Simulation summary

Compound & Symmetry & Case & Functional & Remark & Result \\
\hline
MgSeO$_{4}$ & I$\bar{4}$ & N atom occupying an O lattice site, 1 in 16 & HISS & - & theoretical maximum bandgap in the neighbourhood of the Fermi energy 4.234 eV; theoretical energy gap between occupied and unoccupied states 4.234 eV; M$_{tot}$ per cell 1 Bohr magnetons; largest local magnetic moment (spin contribution) 0.649 Bohr magnetons \\
PdNb$_{2}$Se$_{6}$ & C2/m & neutral Se vacancy (site 2 of 3), 27-atom cell, from the pure elements & LDA & doubtful: it includes the strain energy of another functional's geometry & formation energy E$_{f}$ 2.40 eV \\
rhombohedral Po & - & (10$\bar{1}$1) slab, 13.1 Å film & r2SCAN & - & work function Φ 4.70 eV \\
MgSc$_{3}$Au$_{2}$ & P4/mmm & (101) slab, 13.0 Å film & HSE06 & doubtful: it includes the strain energy of another functional's geometry & surface energy γ 1.38 J/m^2 \\
cubic ZrN & - & Fe atom occupying a Zr lattice site, 1 in 16 & MACE-MPA-0 (machine-learned potential) & - & substitution energy E$_{sub}$ 3.47 eV \\
Ir5RhAl6 & Cmmm & neutral N interstitial, 36-atom cell & PBEsol & - & average DOS within approximately ±0.4 eV of the Fermi level 0.263 states/eV per atom \\
Mn$_{2}$Al$_{3}$Si$_{2}$ & Cm & neutral Si interstitial, 35-atom cell, from the pure elements & r2SCAN & doubtful: a label or description may not fit the structure that was computed & formation energy E$_{f}$ 0.21 eV \\
ordered Cd$_{0.8}$Zn$_{0.2}$Se & R3m & (11$\bar{2}$0) slab, 8.5 Å film & PET-OMat-S (machine-learned potential) & - & surface energy γ 0.24 J/m^2 \\